Crystal	Case	Functional	Remark	Harmonic vibrational wavenumber ν̃ [1/cm]
OH-terminated α-cristobalite SiO2(101) with 4.9 single Si-OH groups per nm²	band of the Si-O stretch of OH bonded to Si (mixed with the motion of the slab's own bonds; the higher in wavenumber of 2 such; one mode per cell) at the reacting site before the step O-HfCl3* + H2O → O-HfCl2(OH)* + HCl (earlier: HfCl4 binds at O-H and loses Cl as HCl), slab model with a cell area of 1.6 nm²	rev-vdW-DF2	such values missed their lab check in r2SCAN+rVV10	961